Computed values

compound & space group & theory & remark & formation energy from the elements [eV/atom] \\
\hline
GaHBr & Immm, No. 71 & PET-MAD-S 1.6 (machine-learned potential) & - & -0.36 \\
PdAgP & F$\bar{4}$3m, No. 216 & DFT (r2SCAN) & - & -0.05 \\
Al$_{4}$RhNiPt$_{2}$Ir$_{4}$ & I4mm, No. 107 & PET-OMat-S (machine-learned potential) & - & -0.57 \\
RbCsTe & F$\bar{4}$3m, No. 216 & MS1 & - & -1.11 \\
Sr6SnGeNF & F-43m & SevenNet-0+D3(BJ) (machine-learned potential) & - & -1.18 \\
MgPtAs & F-43m & AM05 & - & -0.57 \\
MgCd4Se5 & I-4 & DFT-PBEsol & - & -0.70 \\
ordered Ti$_{0.5}$Hf$_{0.5}$Cr$_{2}$ & F$\bar{4}$3m, No. 216 & DFT (LDA) & - & -0.11 \\
NaTlTeBr$_{4}$Cl$_{2}$ & C2, No. 5 & DFT (LDA) & doubtful: it relaxed to a cell whose proportions differ from the given one's by over 8% & -1.04 \\
MgBa$_{2}$Se$_{2}$I$_{2}$ & I4/mmm, No. 139 & LAK & - & -1.97 \\
Cd$_{2}$Si$_{2}$BiAs$_{3}$ & C2, No. 5 & PET-MAD-S 1.6 (machine-learned potential) & - & -0.07 \\
CuCdSi & F$\bar{4}$3m, No. 216 & hybrid DFT (HSE06) & doubtful: it includes the strain energy of another functional's geometry & 0.26 \\
BiPbCsF$_{6}$ & P312, No. 149 & PET-MAD-S 1.6 (machine-learned potential) & - & -2.62 \\
AuScTe$_{2}$ & R$\bar{3}$m, No. 166 & SCAN & - & -0.81 \\
AlPd$_{2}$La & R$\bar{3}$m, No. 166 & rSCAN & doubtful: it includes the strain energy of another functional's geometry & -0.91 \\
MgHg3S4 & P-43m & DFT (r2SCAN) & doubtful: two programs disagree under PBEsol & -0.55 \\
ordered In$_{0.25}$Ga$_{0.5}$Al$_{0.25}$P$_{0.75}$Sb$_{0.25}$ & Cm, No. 8 & r2SCAN+D3(BJ) & doubtful: it includes the strain energy of another functional's geometry & -0.37 \\
Li$_{6}$KPO$_{6}$ & R$\bar{3}$m, No. 166 & DFT (r2SCAN) & - & -2.09 \\
BiMgKBr$_{6}$ & P312, No. 149 & LAK & - & -1.53 \\
TlAg$_{2}$PO$_{4}$ & I$\bar{4}$2m, No. 121 & DFT (r2SCAN) & - & -1.38 \\
Sn$_{2}$AuCo & P$\bar{3}$m1, No. 164 & DFT (LDA) & - & -0.23 \\
NiGa$_{2}$O$_{4}$ (nickel gallate) & P$\bar{3}$m1, No. 164 & vdW-DF2 & doubtful: it includes the strain energy of another functional's geometry & -1.60 \\
AlGa$_{2}$Y$_{2}$Sb$_{5}$ & R3m, No. 160 & hybrid DFT (HSE06) & - & -0.39 \\
NiSbSe & Pmn2$_{1}$, No. 31 & r2SCAN+rVV10 & doubtful: it includes the strain energy of another functional's geometry & -0.34 \\
CuTaO3 & R-3c & SevenNet-l3i5+D3(BJ) (machine-learned potential) & - & -2.00 \\
ZrTeH$_{2}$ & R$\bar{3}$m, No. 166 & rVV10 & - & -0.58 \\
LaSiAl & P63/mmc & hybrid DFT (HSE06) & - & -0.76 \\
ZnSrBaF$_{6}$ & Imm2, No. 44 & DFT (LDA) & - & -3.66 \\
V$_{2}$WC$_{2}$ & R$\bar{3}$m, No. 166 & optB86b-vdW & - & -0.29 \\
PtAl4Sn & P4/mmm & rev-vdW-DF2 & - & -0.38 \\
Ti2HfSn & Cmcm & optB88-vdW & - & -0.29 \\
TlAgGeCl$_{6}$ & P312, No. 149 & r2SCAN+SOC & - & -0.90 \\